Computed values

Within r2SCAN+U, triclinic RhCrLi4O6 (P1, triclinic) is found to have a formation enthalpy of -1.9 eV per atom.
Within r2SCAN, cubic SnCoZr (F-43m, cubic) is found to have a formation enthalpy of -0.4 eV per atom.
monoclinic Pt4BaP6 (C2/c, monoclinic) was studied in r2SCAN, where its formation enthalpy equals -0.9 eV per atom.
Within r2SCAN, tetragonal Ga5Ir4Ru (P4/mmm, tetragonal) is found to have a formation enthalpy of -0.4 eV per atom.
orthorhombic Er2B2O5Cl2 (Pbam, orthorhombic) was studied in r2SCAN, where its formation enthalpy equals -3.1 eV per atom.
Within r2SCAN+U, PbBeCrF6 (P1) is found to have a formation enthalpy of -2.9 eV per atom.
rhombohedral IrRh2Ba3O9 (R-3m, rhombohedral) was studied in r2SCAN, where its formation enthalpy equals -1.8 eV per atom.
Within r2SCAN+rVV10, monoclinic TmNd2K3Se6 (C2/m, monoclinic) is found to have a formation enthalpy of -2.0 eV per atom.
Within r2SCAN+rVV10, triclinic RuAg2BaCl8 (P-1, triclinic) is found to have a formation enthalpy of -1.3 eV per atom.
monoclinic MoPb2NaF8 (P2/m, monoclinic) was studied in r2SCAN+U, where its formation enthalpy equals -2.7 eV per atom.
Within r2SCAN, Rb2RhF6 (P-3m1) is found to have a formation enthalpy of -2.5 eV per atom.
orthorhombic Ru2FeV3 (Cmmm, orthorhombic) was studied in r2SCAN, where its formation enthalpy equals -0.2 eV per atom.
Within r2SCAN, cubic RhMgY4 (F-43m, cubic) is found to have a formation enthalpy of -0.4 eV per atom.
orthorhombic AlGaAu3Ba (Cmcm, orthorhombic) was studied in r2SCAN, where its formation enthalpy equals -0.5 eV per atom.
Within r2SCAN, orthorhombic BiAu2P2 (Cmcm, orthorhombic) is found to have a formation enthalpy of -0.1 eV per atom.
Within r2SCAN, orthorhombic Cu5Pd7La (Imm2, orthorhombic) is found to have a formation enthalpy of -0.3 eV per atom.
tavorite-type LiMgSO4F was studied in r2SCAN, where its formation enthalpy equals -2.4 eV per atom.
Within r2SCAN, cubic AlMgCaSr (F-43m, cubic) is found to have a formation enthalpy of -0.1 eV per atom.
CoMn2Te4 (C2/m) was studied in r2SCAN, where its formation enthalpy equals -0.3 eV per atom.
monoclinic PtHF6 (C2/m, monoclinic) was studied in r2SCAN+rVV10, where its formation enthalpy equals -1.4 eV per atom.
hexagonal Y4C2SbS (P-6m2, hexagonal) was studied in r2SCAN, where its formation enthalpy equals -1.2 eV per atom.
Within r2SCAN, rhombohedral PdBa3NaO6 (R-3c, rhombohedral) is found to have a formation enthalpy of -2.1 eV per atom.
Within r2SCAN, cubic Rh4ScSr (F-43m, cubic) is found to have a formation enthalpy of -0.4 eV per atom.
Within r2SCAN+rVV10, monoclinic Ba4P (Cm, monoclinic) is found to have a formation enthalpy of -0.6 eV per atom.